Ag3Mg2SbO6 [C2/m] was studied in r2SCANh, where its heat of formation equals -1.62 eV atom⁻¹.
KScO₂ [I4̄2d] was studied in HSE06, where its heat of formation equals -2.80 eV atom⁻¹.
Within PBEsol, SrNd₂O₄ [Cmcm] is found to have a heat of formation of -3.15 eV atom⁻¹.
NaMgSbO₄ [Pnma] was studied in r²SCAN, where its heat of formation equals -2.06 eV atom⁻¹.
Within r²SCAN, CoNiBeSi [P4/nmm] is found to have a heat of formation of -0.51 eV atom⁻¹.
Within r2SCAN+rVV10, SrMgSn₂O₆ [R3] is found to have a heat of formation of -2.40 eV atom⁻¹.
Ti₂Mo₂Mn [R3̄m] was studied in r²SCAN, where its heat of formation equals -0.09 eV atom⁻¹.
Within PBEsol, KTbGeSeS₃ [P2₁2₁2₁] is found to have a heat of formation of -1.25 eV atom⁻¹.